At the DFT (r2SCAN) level, Zr2AuB2 [Cmmm] shows an atomic volume of 14.3 Å3/atom.